Compound & Symmetry & Theory & States at the Fermi level [per eV per atom] \\
\hline
Rh2BaGeAs & #107 & r2SCAN & 0.44 \\
Ti2HfSi2 & #127 & r2SCAN & 0.73 \\
GaPd5Te & #123 & r2SCAN & 0.47 \\
Al4Ir2NiY & #166 & r2SCAN & 0.49 \\
TaMnSi & Pnma & r2SCAN & 0.25 \\
AlNi3 & #59 & r2SCAN & 0.87 \\
Ga3RhLa & #63 & r2SCAN & 0.32 \\
Na2CaZnBi2 & Pmc21 & r²SCAN+rVV10 & 0.003 \\
GaPd4Ba4 & #86 & r2SCAN & 0.55 \\
Sn3Ti5Se & #193 & r2SCAN & 0.55 \\
Ga5CoZr3 & #189 & r2SCAN & 0.36 \\
Co8Ge & #139 & r2SCAN & 0.63 \\
SnZr3N2 & #194 & r2SCAN & 0.29 \\
PtRh2Sb & #123 & r2SCAN & 0.66 \\
Zr5Ni & Cm & r2SCAN & 1.20 \\
IrRhNiSc & #47 & r2SCAN & 0.91 \\
Y2Pt4ZnGe3 & P-4m2 & r2SCAN & 0.45 \\
ZnIr2Ge & #123 & r2SCAN & 0.31 \\
AgZn3 & Imm2 & r2SCAN & 0.21 \\
AlNi5Fe2 & #139 & r2SCAN & 0.60 \\
PtMg2 & #140 & r2SCAN & 0.23 \\
Zn4Mg5 & #193 & r2SCAN & 0.33 \\
AuSr2Ge2Si & #69 & r2SCAN & 0.13 \\
Ga4Pt3PdY2 & #115 & r2SCAN & 0.51 \\